We ran r2SCAN+rVV10 on lead actinium indium chloride (PbAcInCl6) (P4_2nm) and found that its electrons per atom (filled shells, Pb 6s) is 2.0, its band centre from the valence band top (filled shells, Pb 6s) is -6.76 eV, its electrons per atom (filled shells, Pb 6p) is 1.2, its electrons per atom (filled shells, In 5s) is 1.9, its band centre from the valence band top (filled shells, In 5s) is -1.71 eV and its electrons per atom (filled shells, In 5p) is 0.7.
We ran r2SCAN on intermetallic Ta3VCr8 (P3m1) and found that its electrons per atom (filled shells, Ta 5d) is 3.9, its band centre from the Fermi level (filled shells, Ta 5d) is -2.48 eV, its electrons per atom (filled shells, V 3d) is 3.8, its band centre from the Fermi level (filled shells, V 3d) is -1.82 eV, its electrons per atom (filled shells, Cr 3d) is 5.2 and its band centre from the Fermi level (filled shells, Cr 3d) is -2.15 eV.
We ran r2SCAN on La2Fe (Pnma) and found that its electrons per atom (filled shells, La 5d) is 2.4, its band centre from the Fermi level (filled shells, La 5d) is -1.38 eV, its electrons per atom (filled shells, La 4f) is 0.2, its band centre from the Fermi level (filled shells, La 4f) is -1.09 eV, its electrons per atom (filled shells, Fe 3d) is 6.7 and its band centre from the Fermi level (filled shells, Fe 3d) is -2.37 eV.
When Mg4In3Al (P4/mmm) is calculated with r2SCAN, the electrons per atom (filled shells, In 5s) is 1.5, the band centre from the Fermi level (filled shells, In 5s) is -5.36 eV, the electrons per atom (filled shells, In 5p) is 2.7, the band centre from the Fermi level (filled shells, In 5p) is -3.04 eV, the electrons per atom (filled shells, Al 3p) is 2.8 and the band centre from the Fermi level (filled shells, Al 3p) is -3.02 eV.
We ran r2SCAN on HfZrTiNi2Pd2As4 (Pm) and found that its electrons per atom (filled shells, Hf 5d) is 3.2, its band centre from the Fermi level (filled shells, Hf 5d) is -3.29 eV, its electrons per atom (filled shells, Zr 4d) is 3.0, its band centre from the Fermi level (filled shells, Zr 4d) is -3.05 eV, its electrons per atom (filled shells, Ti 3d) is 3.0 and its band centre from the Fermi level (filled shells, Ti 3d) is -2.33 eV.
When intermetallic Mg2Ni2Al (C2/c) is calculated with r2SCAN, the electrons per atom (filled shells, Ni 3d) is 9.0, the band centre from the Fermi level (filled shells, Ni 3d) is -1.85 eV, the electrons per atom (filled shells, Al 3p) is 3.0 and the band centre from the Fermi level (filled shells, Al 3p) is -3.28 eV.
When sodium lithium magnesium fluoride (NaLi3Mg4F12) (Im-3) is calculated with r2SCAN, the electrons per atom (filled shells, F 2p) is 5.8 and the band centre from the valence band top (filled shells, F 2p) is -1.22 eV.
We ran r2SCAN on intermetallic Sc6In5Sn (Immm) and found that its electrons per atom (filled shells, Sn 5s) is 1.4, its band centre from the Fermi level (filled shells, Sn 5s) is -7.89 eV, its electrons per atom (filled shells, Sn 5p) is 3.0 and its band centre from the Fermi level (filled shells, Sn 5p) is -2.94 eV.